Simulation summary

CdLi₂SiSe₂Te₂ (No. 42) by LDA → energy of formation -0.63 eV/atom
Mn₆SiGe₂ (No. 189) by r2SCAN → energy of formation -0.27 eV/atom